## Ti₇In₄ (R3̄m), uniaxial strain ∥ [0001]: +1%
r²SCAN results
density of states N(E) averaged over approximately EF ± 0.4 eV: 0.798 states/eV per atom
spin polarisation of the electronic states near the Fermi level: -13.97 %

## ordered In₀.₈Al₀.₂P (I4̄m2)
PBEsol results
mh* (harmonic average over directions): 0.175 m0

## Pt₃Mg₇ (Im3̄m)
MACE-MPA-0 (machine-learned potential) results
bulk elastic modulus: 65 GPa

## MnFe₅Al₄ (P4/mmm)
HISS results
remark: doubtful: it relaxed to a cell whose proportions differ from the given one's by over 8%
calculated energy band gap: 0.00 eV

## SrMg₂Sb₂O₈ (R3̄), under biaxial strain of +2.25% in the (0001) plane
r²SCAN results
volume: 13.6 Å³/atom

## TiMnInC (P6₃mc)
SevenNet-0 (machine-learned potential) results
volume: 13.2 Å³/atom

## SrTiO3 (Amm2)
DD-r²SCANH results
calculated energy band gap: 3.70 eV
experiment: SrTiO3 (Pm-3m): band gap 3.2 eV (298 K)

## BaNbF6 (Fm-3m), on the lattice of SrNbF6
r²SCAN results
remark: doubtful: the average over energy may be far from the value at the Fermi level itself, and can even change the other way
density of states N(E) averaged over approximately EF ± 0.2 eV: 1.685 states/eV per atom

## AgC₆F₅ (Cmcm), under +3.38% shear between [001] and [100]
rev-vdW-DF2 results
mh* (harmonic average over directions): 0.974 m0
energy relative to the unstrained structure: 0.170 meV/atom
shear stress component: 0.116 GPa

## CsIrF₆ (R3̄m)
SevenNet-0 (machine-learned potential) results
volume: 19.5 Å³/atom

## V2Cu5Pd (P-4m2)
SevenNet-l3i5 (machine-learned potential) results
bulk elastic modulus: 143 GPa

## KAu₂PO₄ (I4̄2m)
PBEsol results
enthalpy of formation: -1.16 eV/atom

## SrAuAs (P6̄m2), under biaxial strain of -1.2% in the (0001) plane
r²SCAN+SOC results
density of states N(E) averaged over approximately EF ± 0.2 eV: 0.227 states/eV per atom
average Fermi velocity: 3.763 10⁵ m/s

## Cs2LiCrF6 (P-3m1)
PBEsol results
remark: doubtful
maximum atom-resolved spin moment: 2.780 μ_B

## MnCo₂Mg₃ (P4/mmm), at the lattice parameters of MnCo₂Tl₃
PBEsol results
net magnetic moment μ: 1.04 μB per atom

## Li₂CaGe (Fm3̄m)
LDA results
density of states N(E) averaged over approximately EF ± 0.2 eV: 0.073 states/eV per atom

## Ce₂IrGe (P2₁/m), at the lattice parameters of La₂IrGe
PBEsol results
density of states N(E) averaged over approximately EF ± 0.2 eV: 2.796 states/eV per atom
spin polarisation of the electronic states near the Fermi level: 46.84 %
maximum atom-resolved spin moment: 0.353 μ_B

## InAl4N2P3 (I-4m2)
MACE-MPA-0 (machine-learned potential) results
enthalpy of formation: -0.63 eV/atom

## Ti₁₅Cd₆Bi₂As (Fmmm)
HSE06 results
density of states N(E) averaged over approximately EF ± 0.4 eV: 0.567 states/eV per atom

## C₆H₁₆ClIN₂Zn (C2/c)
r²SCAN+D3(BJ) results
calculated direct band gap: 5.193 eV

## In₃TiSn₂O₆ (C2/m), C2/m site ordering, fraction of unlike pairs = 56%
vdW-DF2 results
remark: doubtful: it includes the strain energy of another functional's geometry
enthalpy of formation: -1.38 eV/atom

## NbSTe (Imma)
AM05 results
density of states N(E) averaged over approximately EF ± 0.2 eV: 0.491 states/eV per atom

## CdZn6Se7 (R3m), -0.75% biaxial strain in the (0001) plane
r²SCAN+D3(BJ) results
volume: 22.9 Å³/atom

## Cs₂CrClBr₅ (I4mm), under biaxial strain of -2.4% in the (001) plane
HSE06 results
net magnetic moment μ: 0.22 μB per atom